First-principles data

Q: What does HSE12 give for Cs₂BaCd₂Te₄(010) surface [C2/m, No. 12] (4.7 Å thin film)?
A: The valence band maximum below the vacuum level is 4.8 eV.

Q: What does r2SCAN give for the (100) surface of Ag2SnSTe2 [Cmc21] (19.9 Å film)?
A: The valence band maximum below the vacuum level is 5.1 eV.